Computed values

Q: What does r2SCAN give for ScZn2In (P4/mmm)?
A: The shear modulus μ is 47.0 GPa, the E-modulus is 118 GPa, the Poisson ratio is 0.25, the volumetric mass density is 6.60 g/cm^3, the incompressibility K is 79.5 GPa and the Ranganathan–Ostoja-Starzewski anisotropy index is 0.44.